{"formula": "C14H10Br2CuN4", "sg": "P21/c", "xc": "r2SCAN+rVV10", "stiffness matrix element C11 [GPa]": 15.6, "stiffness matrix element C12 [GPa]": 15.3, "stiffness matrix element C13 [GPa]": 10.1, "stiffness matrix element C22 [GPa]": 71.3, "stiffness matrix element C23 [GPa]": 14.0, "stiffness matrix element C33 [GPa]": 24.6}
{"formula": "SrMg2(AsO4)2", "sg": "No. 2", "xc": "r2SCAN", "energy spacing of the two uppermost valence bands [eV]": 0.01}
{"formula": "YRh5Si2", "sg": "No. 71", "xc": "r2SCAN", "imaginary dielectric function ε2 (interband only) at 3 eV": 15, "imaginary dielectric function ε2 (interband only) at 5 eV": 6.2}
{"formula": "Zr3GaP", "sg": "No. 63", "xc": "r2SCAN", "imaginary dielectric function ε2 (interband only) at 3 eV": 12, "imaginary dielectric function ε2 (interband only) at 5 eV": 9.9}
{"formula": "Ba2SeCl2", "sg": "P-3m1", "xc": "r2SCAN+rVV10", "hull distance [meV atom⁻¹]": 36, "cohesive energy of the solid [eV per atom]": 4.70, "density [g/cc]": 4.18}
{"formula": "Sc4HfAs5", "sg": "No. 71", "xc": "r2SCAN", "plasma frequency [eV]": 3.42, "root mean square (RMS) electron velocity on the Fermi surface [×10⁵ m/s]": 6.74, "ρ0λ product [×10⁻¹⁶ Ω m²]": 29.4, "smallest principal plasma frequency [eV]": 2.85, "maximum plasma energy ħω_p [eV]": 3.74, "electrical resistivity times electron mean free path (ρ·λ) for transport along the best axis [×10⁻¹⁶ Ω m²]": 25.5}
{"formula": "TlPdIO6", "sg": "No. 149", "xc": "r2SCAN", "V/N [Å3/atom]": 16.1}
{"formula": "RhPTe", "sg": "P213", "xc": "r2SCAN shifted to the HSE06 gap", "linear absorption coefficient (direct transitions, 589 nm) [per μm]": 14, "photovoltaic efficiency limit of a 0.5 μm film from direct optical transitions [%]": 19.9}